Computed values

## (2,4-dimethylpentadienyl)(ethylcyclopentadienyl)ruthenium adsorbed on bare Co(0001), molecular adsorption, coverage 0.68 nm⁻²
r2SCAN+rVV10 results
remark: partly dissociated, with a bond stretched by over 18%; at best metastable, as a reacted form is lower in r2SCAN+rVV10
shortest bond from adsorbate Ru to surface Co: 2.43 angstrom
shortest bond from adsorbate C to surface Co: 2.05 angstrom
shortest bond from adsorbate H to surface Co: 1.87 angstrom
largest change in Ru-C bond length on adsorption: 1.762 angstrom
largest Δr(C–C) upon adsorption: 0.084 angstrom
largest change in C-H bond length on adsorption: 0.057 angstrom